DFT results

According to B2GP-PLYP-D3(BJ)//ωB97X-D3(BJ), the gas-phase dissociative electron attachment e⁻ + Rh(acac)(cod) → Rh(cod) + acac⁻ (acac: acetylacetonato, cod: 1,5-cyclooctadiene) (remark: not checked against measurements) has a thermochemical threshold Eth(0 K) of 1.70 eV.

At the DFT (r2SCAN) level, N_O in amorphous In-Ga-Zn-O (In:Ga:Zn = 1:3:2) (site bonds in the undoped host: Ga–O 1.84 Å, Zn–O 1.88 Å, In–O 2.22 Å, EF = E_VBM + Eg, atomic references ½N2 and ½O2) (remark: a learned potential made the glass; not checked against measurements, and a related check on crystals missed; a single hole may be bound too weakly; one site in one model) shows a formation energy in charge state 0 of 4.38 eV.